First-principles data

rev-vdW-DF2 run on Al2O3(0001) (α phase, clean surface), ordered monolayer of the phosphonic acid C8H19O3P (R-PO(OH)2 → RPO3H* + H*, R = octyl, H* on a surface anion), 3.41 molecules per square nanometre, with 2 in the computational cell (remark: this kind of calculation missed its lab check; such changes were mostly too negative; protons moved, so the layer isn't quite the equation's product; includes a rearrangement of the surface) finished: change in work function on coating (the step in the vacuum level, with no band bending) = 0.30 eV
harmonic transition-state theory on RPBE//rev-vdW-DF2 run on loss of one CH3CH(CH2)CH3 ligand from Al(CH3CH(CH2)CH3)2(acac)* to form Al(CH3CH(CH2)CH3)(acac)* and CH3CH(CH2)CH3* on the Al/Ir termination of IrAl(110), acac: acetylacetonate (remark: DFT didn't follow the whole path; the reactant is unbound in this method, so this means little) finished: log10 of the forward rate constant in s⁻¹ (200 °C) = 4.0, log10 of the forward rate constant in s⁻¹ (300 °C) = 5.4, log10 of the forward rate constant in s⁻¹ (400 °C) = 6.3
r²SCAN run on InP:O (F-43m, N_O = 6.1×10²⁰ cm⁻³, 3.12% of P sites), ordered neutral dopants, r2SCAN+rVV10 lattice parameters of the pristine host, spin-orbit coupling neglected (remark: not checked against measurements; its carriers are neither clearly free nor bound) finished: shift of the valence band edge on doping (aligned at the host's cores) = -0.061 eV, spectral weight kept by the valence band edge = 94 %, share of the valence band edge on O = 1.0 %
ωB97M-V//ωB97X-D3(BJ) run on the gas-phase dissociative ionization e⁻ + cod → C8H11⁺ (SMILES [CH]1/C=C\CC/C=C\C1) + H + 2 e⁻, parent molecule: 1,5-cyclooctadiene finished: thermochemical threshold energy at 0 K = 10.36 eV
rev-vdW-DF2 run on dissociation of adsorbed CH3N into CH3* and N* on Si-terminated t-MoSi2(112) (tetragonal) (remark: this method missed its lab check) finished: activation barrier from the adsorbed reactant = 2.01 eV
HSE06+D3(BJ) run on an O dangling bond (backed by two Hf) with F in place of the O near the interface of amorphous HfO2 on monolayer WSe2, 1.5 Å into the amorphous HfO2 from interface 1 (remark: one site in one model) finished: net spin moment (charge state 0) = 0.00 μB, length of the F atom's shortest bond, to Hf (charge state 0) = 2.076 Å, intrinsic atomic orbital (IAO) charge of the F atom (charge state 0) = -0.48 e
r2SCAN+rVV10 run on Ir adatom (single) on Ir(111), top layer Ir_3Ti in composition (remark: this method missed its lab check on metal adatoms; the added element's arrangement is assumed) finished: adsorption energy from the free atom (negative if bound) = -6.024 eV
rev-vdW-DF2 run on Ru(CO) adsorbed on Ru(10-11) (remark: this method missed its lab check) finished: formation energy (against Ru(s), CH4(g), H2O(g) and H2(g)) = 1.46 eV
r2SCAN+rVV10 run on amorphous hydrogenated silicon carbide (a-SiC:H) containing 42 at.% hydrogen (Si40C44H60 model), reaction Si-CH3 + H2O → Si-OH + CH4 of one molecule with one Si-CH3 bond, at one 1.88 Å bond picked for a low transition state, with the attacked Si bonded to 2 C and 2 Si, and the leaving C to 3 H and 1 Si at angles of 108°, 109° and 114° to the bond, in the product (remark: the glass is a bond-switching model) finished: distance from the attacked Si to the molecule's O = 1.67 Å
HSEsol run on rhombohedral LaAlO3 (R-3c), vacancy of La next to a vacancy of O, in its lowest form at each charge (remark: rough, as the host's stress is far from linear; not checked against measurements) finished: relaxation volume (charge 0) = -0.6 Å³
harmonic transition-state theory on rev-vdW-DF2 run on dissociation of adsorbed SiIN(CH3)2 into adsorbed N(CH3)2 and SiI on the Si-terminated C54 TiSi2(111) surface (remark: this method missed its lab check on barriers) finished: log10 of the forward rate constant in s⁻¹ (200 °C) = 7.4, log10 of the forward rate constant in s⁻¹ (300 °C) = 8.3, log10 of the forward rate constant in s⁻¹ (400 °C) = 9.0
r2SCAN+rVV10 run on Si(100)-(2×1):H (one H on each dimer atom) with 3.4 H per nm² replaced by Cl, surface unit cell of 1.18 nm² finished: number of broken back bonds in the cell = 0.0
ωB97X-D3(BJ) run on prereaction adduct in the vapor-phase silylation MoBr4 + Si2H6 → Mo(SiH3)Br3 + SiH3Br, triplet spin state finished: Mo-Br distance (bond that the reaction breaks) = 2.39 Å, Mo-Br Mayer bond order (bond that the reaction breaks) = 1.10, Si-Si distance (bond that the reaction breaks) = 2.33 Å, Si-Si Mayer bond order (bond that the reaction breaks) = 0.92, Mo-Si distance (bond that the reaction forms) = 3.17 Å, Mo-Si Mayer bond order (bond that the reaction forms) = 0.19
PBEsol (partly with r2SCAN force constants) + T-matrix and Boltzmann transport run on beta-silicon nitride, O_{N}, N 2c site on the threefold axis, +1 charge state, free-carrier scattering neglected, defect concentration 1 × 10²⁰ cm⁻³, directionally averaged (remark: the same calculation in r2SCAN missed its lab check on dopants that give free carriers; the defect's scattering is probably a little low; this method makes the pure crystal's conductivity far too high; a defect's relative effect may be much too large) finished: reduction of the lattice thermal conductivity at 300 K = 8.1 %
r²SCAN run on H_O (one H on an O site) in amorphous In-Ga-Zn oxide with In:Ga:Zn = 1:3:2, total charge 0, r(H–Ga) = 1.67 Å, r(H–In) = 2.12 Å, r(H···O) = 2.55 Å to the nearest O (remark: a learned potential made the glass) finished: Bader charge of H = -0.49 e
r²SCAN run on glassy InGaZnO4, O atom (bonded to 2 Ga and 2 Zn; to 1 Ga and 2 Zn without the defect; 2.61 Å from the defect) at an O vacancy holding one H (charge +1; as H on metal; the missing O was bonded to 2 Ga and 2 Zn; nearest metals Zn at 1.7 Å, Ga at 1.7 Å, Ga at 2.3 Å, Zn at 2.6 Å and Zn at 3.6 Å) (remark: such values missed their lab check; a learned potential made the glass) finished: quadrupole coupling C_Q of ¹⁷O = 3.69 MHz, field-gradient asymmetry η = 0.69